Within RPBE+D3, MgZn₅O₆ [Cm] (remark: doubtful: it includes the strain energy of another functional's geometry) is found to have an energy of formation of -1.58 eV per atom.

Within DFT (LDA), Ge₃SSe₂ [I4/mmm] (remark: doubtful: it includes the strain energy of another functional's geometry) is found to have an energy of formation of -0.27 eV per atom.

Within PET-OMAD-S (machine-learned potential), ordered Si₀.₅Ge₂.₅N₄ [Pm] is found to have an energy of formation of -0.37 eV per atom.

Within DFT (LDA), ReMoN₂O₂ [Pc] (remark: doubtful: it includes the strain energy of another functional's geometry) is found to have an energy of formation of -1.18 eV per atom.

ordered SnS₀.₅Se₀.₅Te [P3m1] was studied in TPSS (remark: doubtful: it includes the strain energy of another functional's geometry), where its energy of formation equals -0.15 eV per atom.

Within AM05, Ru₃Nb₃CN₅ [P4mm] (remark: doubtful: it includes the strain energy of another functional's geometry) is found to have an energy of formation of -0.40 eV per atom.

beta1-divanadium hydride was studied in PET-OMAD-S (machine-learned potential), where its energy of formation equals -0.20 eV per atom.

Within DFT-PBEsol, ordered Ge₀.₈₇₅Si₀.₁₂₅ [P3m1] (remark: doubtful: it includes the strain energy of another functional's geometry) is found to have an energy of formation of 0.02 eV per atom.

LuCu₄Al₈ [I4/mmm] was studied in rev-vdW-DF2, where its energy of formation equals -0.28 eV per atom.

ordered In₀.₇₅Ga₀.₂₅Se₀.₇₅S₀.₂₅ [P3m1] was studied in optB88-vdW (remark: doubtful: it includes the strain energy of another functional's geometry), where its energy of formation equals -0.57 eV per atom.

Within PBE+U, Li₂NiGaF₇ [Ima2] is found to have an energy of formation of -2.86 eV per atom.

A sheet of Pb2Si4As3P3 was studied in DFT-r2SCAN (remark: doubtful: it includes the strain energy of another functional's geometry), where its energy of formation equals 0.07 eV per atom.